First-principles data

hydroxylated cubic bixbyite Y2O3(111) (3.1 bridging OH/nm²), surface Y atom (bonded to 5 O, and to O of the adsorbate; 1.5 Å below the adsorbate-free surface's top heavy atom; one of 2 alike) beside reacted hexafluoroacetylacetone (enol) (split into C5HF6O2 (on Y) and H (on O)), coverage 0.52 per nm² by r2SCAN+rVV10 (remark: other products may be lower) => distance from Y to its nearest bonded O neighbour 2.24 Å, maximum bond distance r_max(Y–O) 2.31 Å, Y(surface)-O(adsorbate) bond distance 2.39 Å